Simulation summary

formula  system  theory  shortest C bond length in the preferred domain [Å]  net atomic charge of C from Bader analysis, preferred domain [e]
silicon replacing aluminum paired with carbon replacing nitrogen at the 180-degree domain wall on (21-30) in wurtzite AlN  IDB* inversion domain boundary, kinks every 2½ unit cells, wall step by motion of these kinks, defect charge 0, positions (0.333, 0.667, 0) and (0.333, 0.667, -0.5) in units of the nonpolar parent's lattice vectors, 1 defect per 82 Å² of wall  r2SCAN+rVV10  1.79  -3.05